First-principles data

NbCo2Cu intermetallic in P4/mmm
functional: DFT-PBEsol
resistivity times mean free path, ρλ (mean over directions): 19.60 10⁻¹⁶ Ω m²
resistivity times mean free path, ρλ (in the basal plane): 19.88 10⁻¹⁶ Ω m²
resistivity times mean free path, ρλ (along c): 19.06 10⁻¹⁶ Ω m²
Poisson's ratio (Hill average): 0.364

AgPdSn2 intermetallic in P-3m1
functional: DFT-PBEsol
resistivity times mean free path, ρλ (mean over directions): 11.26 10⁻¹⁶ Ω m²
resistivity times mean free path, ρλ (in the basal plane): 10.18 10⁻¹⁶ Ω m²
resistivity times mean free path, ρλ (along c): 14.28 10⁻¹⁶ Ω m²
Poisson's ratio (Hill average): 0.382

HfTaC2 in P4/mmm, 1 + 1 superlattice
functional: DFT (r2SCAN)
resistivity times mean free path, ρλ (mean over directions): 9.803 10⁻¹⁶ Ω m²
resistivity times mean free path, ρλ (in the basal plane): 10.22 10⁻¹⁶ Ω m²
resistivity times mean free path, ρλ (along c): 9.058 10⁻¹⁶ Ω m²
Poisson's ratio (Hill average): 0.196
longitudinal speed of sound in a polycrystal: 6.588 km/s
transverse speed of sound in a polycrystal: 4.053 km/s

potassium titanium sulfide (KTiS2) in P-3m1
functional: DFT-PBEsol
resistivity times mean free path, ρλ (mean over directions): 17.48 10⁻¹⁶ Ω m²
resistivity times mean free path, ρλ (in the basal plane): 12.40 10⁻¹⁶ Ω m²
resistivity times mean free path, ρλ (along c): 95.98 10⁻¹⁶ Ω m²
Poisson's ratio (Hill average): 0.247
longitudinal speed of sound in a polycrystal: 5.971 km/s
transverse speed of sound in a polycrystal: 3.460 km/s

HfWC in P3m1
functional: DFT (r2SCAN)
resistivity times mean free path, ρλ (mean over directions): 57.10 10⁻¹⁶ Ω m²
resistivity times mean free path, ρλ (in the basal plane): 57.64 10⁻¹⁶ Ω m²
resistivity times mean free path, ρλ (along c): 56.06 10⁻¹⁶ Ω m²
Poisson's ratio (Hill average): 0.279
longitudinal speed of sound in a polycrystal: 5.338 km/s
transverse speed of sound in a polycrystal: 2.955 km/s

tungsten vanadium carbide (WVC2) in P-6m2
functional: DFT (r2SCAN)
resistivity times mean free path, ρλ (mean over directions): 10.84 10⁻¹⁶ Ω m²
resistivity times mean free path, ρλ (in the basal plane): 8.845 10⁻¹⁶ Ω m²
resistivity times mean free path, ρλ (along c): 19.75 10⁻¹⁶ Ω m²
Poisson's ratio (Hill average): 0.256
longitudinal speed of sound in a polycrystal: 7.477 km/s
transverse speed of sound in a polycrystal: 4.284 km/s

rhombohedral elemental antimony, +2% (0001) biaxial strain
functional: DFT-PBEsol
resistivity times mean free path, ρλ (mean over directions): 59.63 10⁻¹⁶ Ω m²
energy relative to the unstrained cell: 7.211 meV/atom
mean in-plane stress, positive in tension: 1.897 GPa

TiIrCoAl intermetallic in P4mm
functional: DFT-PBEsol
resistivity times mean free path, ρλ (mean over directions): 13.77 10⁻¹⁶ Ω m²
resistivity times mean free path, ρλ (in the basal plane): 14.38 10⁻¹⁶ Ω m²
resistivity times mean free path, ρλ (along c): 12.68 10⁻¹⁶ Ω m²

CuTaW2 in P4mm
functional: DFT (r2SCAN)
resistivity times mean free path, ρλ (mean over directions): 19.71 10⁻¹⁶ Ω m²
resistivity times mean free path, ρλ (in the basal plane): 20.05 10⁻¹⁶ Ω m²
resistivity times mean free path, ρλ (along c): 19.06 10⁻¹⁶ Ω m²
Poisson's ratio (Hill average): 0.313
longitudinal speed of sound in a polycrystal: 4.878 km/s
transverse speed of sound in a polycrystal: 2.543 km/s

Ru2Ir in P-3m1
functional: DFT-PBEsol
resistivity times mean free path, ρλ (mean over directions): 4.245 10⁻¹⁶ Ω m²
resistivity times mean free path, ρλ (in the basal plane): 3.752 10⁻¹⁶ Ω m²
resistivity times mean free path, ρλ (along c): 5.759 10⁻¹⁶ Ω m²
Poisson's ratio (Hill average): 0.227
longitudinal speed of sound in a polycrystal: 6.501 km/s
transverse speed of sound in a polycrystal: 3.863 km/s

zirconium tantalum germanide (ZrTaGe2) in R-3m
functional: DFT-PBEsol
resistivity times mean free path, ρλ (mean over directions): 14.75 10⁻¹⁶ Ω m²
resistivity times mean free path, ρλ (in the basal plane): 14.98 10⁻¹⁶ Ω m²
resistivity times mean free path, ρλ (along c): 14.31 10⁻¹⁶ Ω m²
Poisson's ratio (Hill average): 0.312
longitudinal speed of sound in a polycrystal: 4.873 km/s
transverse speed of sound in a polycrystal: 2.545 km/s

TiCuAl2 in P4/mmm
functional: DFT-PBEsol
resistivity times mean free path, ρλ (mean over directions): 12.96 10⁻¹⁶ Ω m²
resistivity times mean free path, ρλ (in the basal plane): 15.31 10⁻¹⁶ Ω m²
resistivity times mean free path, ρλ (along c): 9.908 10⁻¹⁶ Ω m²
Poisson's ratio (Hill average): 0.235
longitudinal speed of sound in a polycrystal: 6.986 km/s
transverse speed of sound in a polycrystal: 4.112 km/s

AgCuRu intermetallic in P3m1
functional: DFT (r2SCAN)
resistivity times mean free path, ρλ (mean over directions): 7.274 10⁻¹⁶ Ω m²
resistivity times mean free path, ρλ (in the basal plane): 6.030 10⁻¹⁶ Ω m²
resistivity times mean free path, ρλ (along c): 12.39 10⁻¹⁶ Ω m²
Poisson's ratio (Hill average): 0.358
longitudinal speed of sound in a polycrystal: 4.874 km/s
transverse speed of sound in a polycrystal: 2.290 km/s

ZrMoSi2 in R-3m
functional: DFT (r2SCAN)
resistivity times mean free path, ρλ (mean over directions): 15.71 10⁻¹⁶ Ω m²
resistivity times mean free path, ρλ (in the basal plane): 12.25 10⁻¹⁶ Ω m²
resistivity times mean free path, ρλ (along c): 36.25 10⁻¹⁶ Ω m²
Poisson's ratio (Hill average): 0.336
longitudinal speed of sound in a polycrystal: 6.106 km/s
transverse speed of sound in a polycrystal: 3.031 km/s

TaMoN in R3m
functional: DFT-PBEsol
resistivity times mean free path, ρλ (mean over directions): 9.196 10⁻¹⁶ Ω m²
resistivity times mean free path, ρλ (in the basal plane): 9.222 10⁻¹⁶ Ω m²
resistivity times mean free path, ρλ (along c): 9.143 10⁻¹⁶ Ω m²
Poisson's ratio (Hill average): 0.373
longitudinal speed of sound in a polycrystal: 5.660 km/s
transverse speed of sound in a polycrystal: 2.547 km/s

AgCuSn2 intermetallic in P-3m1
functional: DFT (r2SCAN)
resistivity times mean free path, ρλ (mean over directions): 10.04 10⁻¹⁶ Ω m²
resistivity times mean free path, ρλ (in the basal plane): 8.846 10⁻¹⁶ Ω m²
resistivity times mean free path, ρλ (along c): 13.74 10⁻¹⁶ Ω m²
Poisson's ratio (Hill average): 0.325
longitudinal speed of sound in a polycrystal: 3.740 km/s
transverse speed of sound in a polycrystal: 1.905 km/s